Relaxed structures from a DFT study of cyclo[C(CHCH)CHCHCHCH] adsorbed on Ni/Si-terminated NiSi(010) (axes b < a < c)

They can include metastable forms and reference structures, such as a clean host or a free molecule. Learned potentials proposed many of the starting structures, and made any amorphous part.

A slab (C7H6Ni40Si40), relaxed in rev-vdW-DF2 with the first 32 atoms held:
93
Lattice="11.2008 0 0 -5.6004 10.3126 0 0 0 22.5" pbc="T T F"
Ni 1.742 0.04 6
Ni 7.342 0.04 6
Si -0.473 0.931 6
Si 5.128 0.931 6
Ni 1.058 2.618 6
Ni 6.659 2.618 6
Si 3.273 3.509 6
Si 8.873 3.509 6
Ni 1.742 5.196 6
Ni 7.343 5.196 6
Si -0.473 6.087 6
Si 5.128 6.087 6
Ni 1.058 7.774 6
Ni 6.659 7.774 6
Si -2.328 8.666 6
Si 3.273 8.666 6
Si 2.328 1.647 7.682
Si 7.928 1.647 7.682
Ni -1.058 2.538 7.682
Ni 4.542 2.538 7.682
Si 0.473 4.225 7.682
Si 6.073 4.225 7.682
Ni -1.742 5.117 7.682
Ni 3.858 5.117 7.682
Si -3.273 6.803 7.682
Si 2.328 6.803 7.682
Ni -1.058 7.695 7.682
Ni 4.542 7.695 7.682
Si 0.473 9.382 7.682
Si 6.073 9.382 7.682
Ni -1.742 10.273 7.682
Ni 3.858 10.273 7.682
Si -0.446 0.931 9.318
Ni 1.065 2.635 9.335
Si 8.857 3.53 9.326
Si -0.444 6.115 9.332
Si 3.25 8.654 9.343
Ni 7.323 0.039 9.384
Ni 1.755 0.054 9.359
Si 5.119 0.946 9.361
Ni 6.64 2.633 9.362
Si 3.291 3.502 9.38
Ni 1.769 5.191 9.367
Ni 7.338 5.213 9.352
Si 5.116 6.074 9.369
Ni 1.063 7.785 9.375
Ni 6.664 7.78 9.372
Si -2.316 8.669 9.366
Si 7.985 1.664 10.978
Ni -1.063 2.544 10.956
Si 0.482 4.208 11.024
Si 6.042 4.232 11.031
Ni -1.702 5.16 10.973
Si -3.225 6.828 11.025
Ni 4.536 7.673 11.002
Si 6.024 9.392 10.998
Ni -1.748 10.282 11.029
Ni 3.857 10.256 10.964
Si 2.3 1.677 11.06
Ni 4.517 2.526 11.094
Ni 3.897 5.077 11.11
Si 2.358 6.745 11.057
Ni -1.075 7.695 11.097
Si 0.424 9.374 11.066
Ni 7.421 0.071 12.458
Ni 6.736 2.681 12.497
Si 8.803 3.582 12.53
Ni 7.331 5.277 12.538
Ni 6.703 7.842 12.506
Ni 1.629 0.096 12.555
Si 5.303 0.926 12.64
Si 10.672 0.863 12.63
Ni 1.79 5.123 12.602
Si -0.319 6.024 12.64
Ni 1.094 7.782 12.551
Si 3.216 8.615 12.648
Ni 0.897 2.673 12.657
Si 5.209 6.132 12.701
Si 3.172 3.257 12.846
Si -2.352 8.803 12.773
C -0.419 1.81 14.239
C 4.398 0.751 14.311
C 3.407 1.951 14.402
C 2.055 1.299 14.486
C -2.015 9.741 14.481
C -3.445 10.215 14.588
C 0.861 2.112 14.716
H -1.265 2.365 14.663
H -4.237 9.6 15.022
H 5.172 0.817 15.092
H 3.6 2.576 15.294
H -1.672 9.124 15.326
H 0.979 2.939 15.428

A slab (C7H6Ni40Si40), relaxed in rev-vdW-DF2 with the first 32 atoms held:
93
Lattice="11.2008 0 0 -5.6004 10.3126 0 0 0 22.5" pbc="T T F"
Ni 1.742 0.04 6
Ni 7.342 0.04 6
Si -0.473 0.931 6
Si 5.128 0.931 6
Ni 1.058 2.618 6
Ni 6.659 2.618 6
Si 3.273 3.509 6
Si 8.873 3.509 6
Ni 1.742 5.196 6
Ni 7.343 5.196 6
Si -0.473 6.087 6
Si 5.128 6.087 6
Ni 1.058 7.774 6
Ni 6.659 7.774 6
Si -2.328 8.666 6
Si 3.273 8.666 6
Si 2.328 1.647 7.682
Si 7.928 1.647 7.682
Ni -1.058 2.538 7.682
Ni 4.542 2.538 7.682
Si 0.473 4.225 7.682
Si 6.073 4.225 7.682
Ni -1.742 5.117 7.682
Ni 3.858 5.117 7.682
Si -3.273 6.803 7.682
Si 2.328 6.803 7.682
Ni -1.058 7.695 7.682
Ni 4.542 7.695 7.682
Si 0.473 9.382 7.682
Si 6.073 9.382 7.682
Ni -1.742 10.273 7.682
Ni 3.858 10.273 7.682
Ni 1.745 0.054 9.345
Si 5.156 0.948 9.333
Si 3.264 3.523 9.344
Si 8.869 3.513 9.348
Ni 1.053 7.777 9.32
Si -2.352 8.668 9.319
Ni 7.356 0.065 9.377
Si -0.467 0.939 9.357
Ni 1.065 2.629 9.399
Ni 6.671 2.641 9.369
Ni 1.734 5.205 9.364
Ni 7.337 5.197 9.391
Si -0.482 6.074 9.356
Si 5.113 6.099 9.355
Ni 6.643 7.781 9.364
Si 3.273 8.676 9.358
Si 2.396 1.644 11.048
Ni -1.065 2.532 11.035
Ni 4.533 2.548 11.01
Si 0.418 4.245 11.027
Si 6.02 4.241 11.036
Ni 3.852 5.121 11.037
Si -3.248 6.809 11.022
Si 2.322 6.818 11.026
Ni -1.075 7.689 10.97
Si 0.474 9.327 10.992
Si 6.061 9.378 11.019
Ni -1.721 10.252 10.968
Si 7.934 1.707 11.121
Ni -1.75 5.106 11.083
Ni 4.503 7.708 11.065
Ni 3.875 10.287 11.053
Ni 1.797 0.032 12.545
Ni 7.333 0.038 12.521
Si 5.264 0.898 12.497
Ni 1.11 2.677 12.505
Ni 1.666 5.265 12.525
Ni 6.678 7.8 12.531
Si -0.297 0.92 12.611
Ni 7.329 5.235 12.604
Ni 1.044 7.806 12.584
Ni 6.586 2.724 12.705
Si 8.87 3.501 12.701
Si 3.221 3.591 12.73
Si -0.461 6.116 12.715
Si 5.134 6.113 12.671
Si -2.354 8.596 12.682
Si 3.185 8.643 12.701
C 4.296 3.805 14.371
C 4.96 5.216 14.365
C 9.127 3.15 14.536
C 6.462 4.971 14.455
C 5.451 2.847 14.562
C 6.688 3.531 14.659
H 5.303 1.869 15.025
H -1.108 2.968 15.015
H 7.08 5.674 15.028
C 7.981 3.093 15.244
H 3.579 3.712 15.205
H 4.566 5.872 15.157
H 7.969 2.819 16.307

A slab (C7H6Ni40Si40), relaxed in rev-vdW-DF2 with the first 32 atoms held:
93
Lattice="11.2008 0 0 -5.6004 10.3126 0 0 0 22.5" pbc="T T F"
Ni 1.742 0.04 6
Ni 7.342 0.04 6
Si -0.473 0.931 6
Si 5.128 0.931 6
Ni 1.058 2.618 6
Ni 6.659 2.618 6
Si 3.273 3.509 6
Si 8.873 3.509 6
Ni 1.742 5.196 6
Ni 7.343 5.196 6
Si -0.473 6.087 6
Si 5.128 6.087 6
Ni 1.058 7.774 6
Ni 6.659 7.774 6
Si -2.328 8.666 6
Si 3.273 8.666 6
Si 2.328 1.647 7.682
Si 7.928 1.647 7.682
Ni -1.058 2.538 7.682
Ni 4.542 2.538 7.682
Si 0.473 4.225 7.682
Si 6.073 4.225 7.682
Ni -1.742 5.117 7.682
Ni 3.858 5.117 7.682
Si -3.273 6.803 7.682
Si 2.328 6.803 7.682
Ni -1.058 7.695 7.682
Ni 4.542 7.695 7.682
Si 0.473 9.382 7.682
Si 6.073 9.382 7.682
Ni -1.742 10.273 7.682
Ni 3.858 10.273 7.682
Si -0.428 0.894 9.325
Si 5.154 0.913 9.329
Ni 6.636 2.633 9.329
Si 3.254 3.52 9.327
Si 8.81 3.554 9.285
Si -0.46 6.114 9.331
Ni 1.751 0.031 9.363
Ni 7.34 0.027 9.38
Ni 1.07 2.622 9.362
Ni 1.762 5.21 9.354
Ni 7.319 5.247 9.38
Si 5.109 6.115 9.383
Ni 1.075 7.78 9.38
Ni 6.66 7.802 9.386
Si 3.28 8.634 9.372
Si -2.328 8.667 9.352
Ni -1.078 2.559 10.827
Si 7.97 1.667 10.969
Ni 4.513 2.532 10.954
Si 6.051 4.184 11.017
Si 0.431 4.261 10.974
Ni -1.731 5.148 10.981
Ni -1.065 7.691 11.038
Ni -1.705 10.309 11.027
Ni 3.838 10.262 10.967
Si 2.284 1.571 11.068
Ni 3.887 5.073 11.087
Si 2.349 6.751 11.081
Si -3.272 6.867 11.104
Ni 4.55 7.686 11.128
Si 0.449 9.378 11.072
Si 6.066 9.385 11.124
Ni 0.927 2.665 12.461
Ni 6.776 2.671 12.525
Ni 7.396 5.167 12.501
Ni 7.291 0.152 12.55
Si 10.556 1.053 12.626
Si 8.949 3.461 12.642
Ni 1.759 5.11 12.577
Si 5.28 6.006 12.643
Ni 1.049 7.779 12.563
Si 3.115 8.7 12.646
Si -2.362 8.79 12.561
Si 5.106 1.11 12.727
Si 3.175 3.272 12.747
Si -0.352 6.006 12.654
Ni 1.525 0.154 12.835
Ni 6.692 7.807 12.823
C 3.878 1.854 14.027
C 2.651 1.134 14.46
C -2.293 8.849 14.48
C -3.226 7.687 14.694
C -3.186 10.064 14.673
H -2.868 6.669 14.841
H 1.881 1.778 14.907
H 4.417 2.334 14.864
C -4.519 9.579 14.926
C 6.68 8.152 14.993
H -1.321 8.827 14.989
H -5.358 10.209 15.219
H 5.853 7.548 15.362

A slab (C7H6Ni40Si40), relaxed in rev-vdW-DF2 with the first 32 atoms held:
93
Lattice="11.2008 0 0 -5.6004 10.3126 0 0 0 22.5" pbc="T T F"
Ni 1.742 0.04 6
Ni 7.342 0.04 6
Si -0.473 0.931 6
Si 5.128 0.931 6
Ni 1.058 2.618 6
Ni 6.659 2.618 6
Si 3.273 3.509 6
Si 8.873 3.509 6
Ni 1.742 5.196 6
Ni 7.343 5.196 6
Si -0.473 6.087 6
Si 5.128 6.087 6
Ni 1.058 7.774 6
Ni 6.659 7.774 6
Si -2.328 8.666 6
Si 3.273 8.666 6
Si 2.328 1.647 7.682
Si 7.928 1.647 7.682
Ni -1.058 2.538 7.682
Ni 4.542 2.538 7.682
Si 0.473 4.225 7.682
Si 6.073 4.225 7.682
Ni -1.742 5.117 7.682
Ni 3.858 5.117 7.682
Si -3.273 6.803 7.682
Si 2.328 6.803 7.682
Ni -1.058 7.695 7.682
Ni 4.542 7.695 7.682
Si 0.473 9.382 7.682
Si 6.073 9.382 7.682
Ni -1.742 10.273 7.682
Ni 3.858 10.273 7.682
Si -0.423 0.922 9.31
Si 8.818 3.521 9.296
Si -0.458 6.105 9.33
Si -2.335 8.675 9.343
Ni 1.765 0.057 9.354
Ni 7.33 0.066 9.396
Si 5.123 0.947 9.354
Ni 1.099 2.63 9.38
Ni 6.636 2.635 9.355
Si 3.306 3.493 9.378
Ni 1.767 5.196 9.352
Ni 7.32 5.204 9.378
Si 5.124 6.08 9.352
Ni 1.058 7.795 9.357
Ni 6.648 7.778 9.371
Si 3.257 8.672 9.35
Ni -1.057 2.542 10.868
Si 0.417 4.252 10.973
Ni -1.756 5.114 10.969
Ni 3.892 5.082 11.049
Si -3.267 6.777 11.033
Si 2.362 6.782 11.017
Ni -1.082 7.696 11.006
Ni 4.519 7.692 11.032
Si 6.021 9.411 10.995
Ni -1.718 10.278 11.036
Ni 3.878 10.31 10.976
Si 2.376 1.66 11.09
Si 7.931 1.732 11.067
Ni 4.54 2.511 11.133
Si 6.085 4.18 11.092
Si 0.444 9.381 11.057
Ni 1.668 0.083 12.543
Ni 7.427 0.077 12.478
Ni 1.034 2.707 12.518
Ni 1.663 5.237 12.498
Ni 1.062 7.777 12.53
Ni 6.624 7.814 12.489
Si -0.455 0.985 12.641
Si 9.005 3.453 12.645
Si 5.192 6.086 12.642
Si -2.487 8.65 12.577
Si 3.196 8.641 12.643
Si 5.296 0.875 12.703
Ni 7.422 5.178 12.668
Si -0.456 6.064 12.672
Ni 6.724 2.7 12.798
Si 3.211 3.598 12.769
C 4.236 3.923 14.428
C 5.003 5.268 14.364
C 4.775 0.517 14.465
C 6.488 4.908 14.485
C 5.297 2.895 14.729
C 6.56 3.481 14.799
H -1.156 9.86 14.85
H 7.144 5.601 15.031
H 4.664 5.988 15.125
H 3.476 3.916 15.23
C 4.887 1.588 15.267
H 7.433 3.006 15.253
H 4.601 1.565 16.328

A slab (C7H6Ni40Si40), relaxed in rev-vdW-DF2 with the first 32 atoms held:
93
Lattice="11.2008 0 0 -5.6004 10.3126 0 0 0 22.5" pbc="T T F"
Ni 1.742 0.04 6
Ni 7.342 0.04 6
Si -0.473 0.931 6
Si 5.128 0.931 6
Ni 1.058 2.618 6
Ni 6.659 2.618 6
Si 3.273 3.509 6
Si 8.873 3.509 6
Ni 1.742 5.196 6
Ni 7.343 5.196 6
Si -0.473 6.087 6
Si 5.128 6.087 6
Ni 1.058 7.774 6
Ni 6.659 7.774 6
Si -2.328 8.666 6
Si 3.273 8.666 6
Si 2.328 1.647 7.682
Si 7.928 1.647 7.682
Ni -1.058 2.538 7.682
Ni 4.542 2.538 7.682
Si 0.473 4.225 7.682
Si 6.073 4.225 7.682
Ni -1.742 5.117 7.682
Ni 3.858 5.117 7.682
Si -3.273 6.803 7.682
Si 2.328 6.803 7.682
Ni -1.058 7.695 7.682
Ni 4.542 7.695 7.682
Si 0.473 9.382 7.682
Si 6.073 9.382 7.682
Ni -1.742 10.273 7.682
Ni 3.858 10.273 7.682
Si -0.478 0.955 9.347
Ni 1.057 2.635 9.339
Ni 7.353 5.197 9.345
Si -0.445 6.088 9.337
Si 5.153 6.093 9.327
Ni 1.047 7.79 9.347
Si 3.247 8.689 9.34
Ni 1.743 0.06 9.395
Ni 7.33 0.057 9.388
Si 5.114 0.946 9.369
Ni 6.648 2.627 9.366
Si 3.278 3.481 9.373
Si 8.881 3.511 9.352
Ni 1.753 5.187 9.356
Ni 6.671 7.784 9.37
Si -2.321 8.677 9.357
Si 7.955 1.676 11.021
Si 6.034 4.224 11.017
Ni -1.692 5.12 11.011
Ni 3.868 5.129 10.968
Si -3.214 6.785 11.017
Si 2.328 6.799 11.013
Ni -1.052 7.674 11.041
Ni 4.503 7.687 10.981
Si 0.434 9.371 11.045
Si 5.991 9.381 10.981
Ni 3.864 10.292 11.047
Si 2.324 1.703 11.069
Ni -1.062 2.55 11.055
Ni 4.516 2.512 11.116
Si 0.513 4.184 11.078
Ni -1.731 10.276 11.056
Ni 6.656 7.796 12.442
Ni 1.715 0.026 12.458
Ni 7.373 0.08 12.492
Ni 6.647 2.653 12.543
Ni 7.282 5.258 12.547
Si 8.735 3.558 12.601
Ni 1.78 5.252 12.595
Ni 1.072 7.8 12.562
Si 3.186 8.629 12.646
Si 5.229 0.847 12.744
Si -0.394 0.914 12.659
Si 3.256 3.569 12.685
Si -0.356 6.048 12.666
Si 5.144 6.096 12.659
Si -2.368 8.662 12.673
Ni 1.084 2.687 12.751
C -0.187 1.814 14.293
C 4.436 0.275 14.518
C -2.093 9.359 14.454
C -3.492 9.965 14.455
C 2.221 1.074 14.686
H -0.986 2.454 14.688
C 1.099 2.01 14.811
C 3.569 1.4 14.865
H -4.34 9.404 14.858
H 5.34 0.136 15.128
H 3.93 2.382 15.178
H -1.899 8.632 15.258
H 1.248 2.824 15.531
